formula  space group  system  functional  remark  result
hydrogenated amorphous silicon (a-Si:H) containing 10% hydrogen (H12Si108 supercell)  -  reaction Si-H + NH3 → Si-NH2 + H2 of one molecule with one Si-H bond, at one 1.5 Å bond picked as typical, with the attacked Si bonded to H at 1.50, Si at 2.30, Si at 2.32 and Si at 2.32 Å, and the leaving H to 1 Si, before the molecule comes  r2SCAN+rVV10  a learned potential made the glass  Bader charge of the attacked Si 0.93 e; Bader charge of the leaving H -0.64 e
h-BN  P63/mmc  Al on B's site next to N on B's site, at the measured lattice, charge +1, spin 1/2, about C1 symmetry, nucleus: N with 1 N at 1.38 Å and 2 B at 1.46 to 1.48 Å, 1.38 Å from the atom with the most spin  HSE06  -  net p spin on the atom (in its PAW sphere) 0.056 electrons